Simulation summary

Calculations on a B atom (bonded to 3 F, and to O of the surface) of intact adsorbed BF3 on bare (100) face of MgO (coverage 0.71 per nm²) with r²SCAN ΔSCF on r²SCAN+rVV10 geometries (remark: not checked against measurements) yield a B 1s chemical shift referenced to the boron atom bonded to 3 F in the free BF3 molecule of -4.15 eV, an initial-state contribution to the B 1s core-level shift relative to B bonded to 3 F in gas-phase BF3 of -1.85 eV and a screening contribution to the B 1s binding energy shift with respect to B bound to 3 F atoms in gaseous BF3 of -2.30 eV.

Calculations on C_B–O_N in h-boron nitride in #194 (at the measured lattice, charge 0, atom: B with 1 O at 1.39 Å and 2 N at 1.44 to 1.46 Å, 1.4 Å from the defect) with HSE06 ΔSCF on r²SCAN geometries (remark: such values missed their lab check, which had only other elements) yield a B 1s core-level shift (CLS) referenced to the ideal bulk crystal of 0.87 eV.

Calculations on a B atom (in BCl2; bonded to 2 Cl, and to Si of the surface) of reacted BCl3 (split into BCl2 (on Si) and Cl (on Si)) on clean Si(111)-(2×2) adatom–rest-atom surface (coverage 0.65 per nm²) with PBEsol ΔSCF on r²SCAN+rVV10 geometries (remark: not checked against measurements; the real surface's full reconstruction is left out; other products may be lower; less sure, as electrons probably drifted into a level that the hole pulls down) yield a B 1s chemical shift referenced to the boron atom bonded to 3 Cl in the free BCl3 molecule of -4.07 eV.

Calculations on a B atom (in B2H6; bonded to 3 H, and to O of the surface) of reacted B2H6 (rearranged) on hydroxylated wurtzite ZnO(0001) (5.6 bridging OH/nm²) (coverage 0.92 per nm²) with r²SCAN ΔSCF on r²SCAN+rVV10 geometries (remark: not checked against measurements; the slab has an unscreened polarization field; other products may be lower) yield a BE(B 1s) − BE(B 1s, B bonded to 4 H and B in B2H6 gas) of -3.21 eV, a ΔBE_initial-state(B 1s) vs. B bonded to 4 H and B in B2H6(g) of -1.17 eV and a final-state contribution to the B 1s core-level shift relative to B bonded to 4 H and B in gas-phase B2H6 of -2.04 eV.